- WNbSi2C4 [No. 156], N_C defect (next to 1 Si and 3 W), 1 out of 16: DFT-r2SCAN density of states within about 0.4 eV of the Fermi level 0.304 states/eV per atom
- FeNi2 [P-62m], neutral Fe vacancy (site 1 of 2), 27-atom cell, Fe-rich: DFT-r2SCAN defect formation energy 1.39 eV
- MoHfN2 [No. 187], N_Mo^× defect, cell size N_atoms = 32: DFT-PBEsol density of states within about 0.4 eV of the Fermi level 0.390 states/eV per atom
- RuMo2Te4(001) slab [No. 2], 14.1 Å thick: HSEsol electron affinity 4.61 eV
- HfCoGe [Pnma], (001) surface, 14.2 Å film: DFT-PBEsol work function 3.82 eV
- SnSi2 [P2/m], As substituting for Si (site 2 of 4), 1 in 16: optB88-vdW (remark: doubtful: it includes the strain energy of another functional's geometry) substitution energy 0.15 eV
- GdSI [Pmmn], sheet, 2 layers: rVV10 hole mass (harmonic mean over directions) 0.401 m_e, largest spin moment on one atom 6.927 μB
- RhLa2Si3 [No. 191], La_Rh^× defect, 24-atom simulation cell, with respect to the elemental phases: rev-vdW-DF2 (remark: doubtful: it includes the strain energy of another functional's geometry) defect formation energy 3.64 eV
- Pd3Se4 [No. 166], Se_Pd^× defect (next to 6 Se), cell size N_atoms = 28: r2SCAN+rVV10 density of states within about 0.4 eV of the Fermi level 0.416 states/eV per atom
- Ni2SeS3, 2D form: optB88-vdW electron affinity 4.99 eV
- MgHg2ZnS4 [R3m]: DFT-PBEsol energy of formation -0.64 eV/atom
- Ca5SrO6(010) slab [No. 12], 15.4 Å thick: SOGGA electron affinity 1.41 eV
- Al3In5Ba2 [No. 21]: SG4 density of states within about 0.4 eV of the Fermi level 0.309 states/eV per atom
- Sb2Te5, Sb_Te^× defect (4-fold site) in a sheet, cell size N_atoms = 35: DFT-r2SCAN largest spin moment on one atom 0.085 μB
- Mo2NbTaC4 [No. 8]: HISS density of states within about 0.4 eV of the Fermi level 0.431 states/eV per atom
- KCaClBr2 [Cmcm], (100) surface, 8.4 Å film: r2SCAN+D3(BJ)-ATM ionization energy 6.29 eV
- Al4CoRu3, (100) surface slab, roughly 8 Å in thickness, a {110} face of the cubic parent, outermost aluminum substituted with nickel: DFT-HSE06 (remark: doubtful) work function 4.33 eV
- SnNi4Sr2Sb3 [No. 115], Sn_Ni^× defect (site 1 of 3), cell size N_atoms = 30: DFT-r2SCAN mean outward shift of the defect site's first shell of neighbours 0.260 Å, largest shift of a host atom 0.262 Å
- Sn4Ti2SrBaO12 [No. 107]: DFT-PBEsol (remark: doubtful) mean electron mass 0.73 m_e
- CaC2-type YC2, Ba_Y defect, 1 out of 8: DFT (LDA) (remark: doubtful: it includes the strain energy of another functional's geometry) substitution energy 2.60 eV
- In4NP3 [No. 38], V_P^× defect (site 2 of 2), cell size N_atoms = 32: r2SCAN+rVV10 calculated gap between filled and empty levels 0.000 eV
- GaCuBe2Se4 [No. 121]: DFT-HSE06 (remark: doubtful) mean electron mass 0.40 m_e
- VTiO4 [No. 30], v_V^× defect, cell size N_atoms = 24: DFT-PBEsol density of states within about 0.4 eV of the Fermi level 0.362 states/eV per atom, spin polarisation near the Fermi level -25.18 %, net spin moment of the cell 0.979 μB, largest spin moment on one atom 0.141 μB
- 4Hc-TaSe2: rev-vdW-DF2 density of states within about 0.4 eV of the Fermi level 0.669 states/eV per atom
- Mo3Nb [No. 71]: DFT-r2SCAN density of states within about 0.4 eV of the Fermi level 0.498 states/eV per atom, shear modulus (Hill average) 108.9 GPa, Young's modulus (Hill average) 285.2 GPa, Poisson's ratio (Hill average) 0.309, longitudinal speed of sound in a polycrystal 6.344 km/s, transverse speed of sound in a polycrystal 3.333 km/s
- Zr4PtCu, (100) film, about 10 Å thick, with Ti for the outermost Zr: DFT-HSE06 density of states within about 0.2 eV of the Fermi level 0.972 states/eV per atom
- C11b AlCr2 [No. 139], vanadium replacing aluminum, 1 out of 9: r2SCAN-L density of states within about 0.4 eV of the Fermi level 0.758 states/eV per atom
- Ni2Mg5Ba [No. 12]: DFT-r2SCAN volume 22.5 Å³/atom
- CaSiO3 [Cmcm]: WC hole mass (harmonic mean over directions) 1.103 m_e
- SnCoMn2 [No. 216], Ti_Mn defect (next to 4 Mn and 4 Sn), 1 out of 16: MACE-MPA-0 (machine-learned potential) substitution energy -0.40 eV
- CoAlCl6 [C2], sheet, 1 layer: DFT (LDA) calculated band gap 1.23 eV
- Sc2PN [No. 123]: DFT-r2SCAN density 3.658 g/cm³, mean distance to the nearest neighbour 2.475 Å, mean distance from N to its 6 nearest neighbours 2.483 Å, mean distance from P to its 6 nearest neighbours 2.483 Å